Computed values

## KLaV2O7 (P4/mmm, tetragonal)
r2SCAN results
maximum local spin moment: 0.000 μB

## V2Co6P3 (Pmmn, orthorhombic)
PBE results
maximum local spin moment: 0.010 μB

## MnP-type FeAs (Pnma), +1.5% biaxial strain in the (100) plane
PBEsol results
maximum local spin moment: 0.950 μB
average in-plane stress (tensile positive): 3.939 GPa
experimental value: unstrained FeAs (MnP type, Pnma): ordered moment 0.51 μB (for Fe, double helix)

## Cr3MnSi4 (R3)
PBEsol results
remark: doubtful
maximum local spin moment: 0.585 μB